1. PtVO4 (Cmmm), temperature: 300: Boltzmann equation in r2SCAN+U mean width of the phonons, as a share of their frequency, in r2SCAN+U at 300 K 1.0 %, share of the lattice thermal conductivity that is tunnelling between modes in r2SCAN+U at 300 K 0.44 %
2. NiCu2SiO5 (C2/c), temperature: 300: Boltzmann equation in r2SCAN+U mean width of the phonons, as a share of their frequency, in r2SCAN+U at 300 K 3.3 %, share of the lattice thermal conductivity that is tunnelling between modes in r2SCAN+U at 300 K 16.52 %